clean β-Si3N4(10-10) surface, Cl atom (in BCl2; bonded to B; one of 2 alike) of reacted BCl3 (split into BCl2 (on N) and Cl (on Si)), adsorbed at an areal density of 0.76/nm² by r2SCAN+rVV10 (remark: other products may be lower) => interatomic distance between bonded Cl and B atoms 1.75 Å, vertical distance above the highest heavy atom of the adsorbate-free surface 2.5 Å
bare W(110), Cl atom (in BCl2; bonded to B, and to 2 W of the surface) of the adsorbed product of the step BCl3 → BCl2* + Cl*, coverage 0.88 per nm² by r2SCAN+rVV10 (remark: the product may have lower forms) => interatomic distance between bonded Cl and B atoms 1.93 Å, d_min(Cl_ads–W_surf) 2.57 Å, longest Cl–W bond length to the surface 2.69 Å, vertical distance above the highest heavy atom of the adsorbate-free surface 2.3 Å
Al2O3(0001) (α phase, clean surface), Cl atom (in BCl2; bonded to B) of the adsorbed product of the step BCl3 → BCl2* + Cl*, adsorbed at an areal density of 0.73/nm² by r2SCAN+rVV10 (remark: the product may have lower forms) => interatomic distance between bonded Cl and B atoms 1.75 Å, vertical distance above the highest heavy atom of the adsorbate-free surface 2.4 Å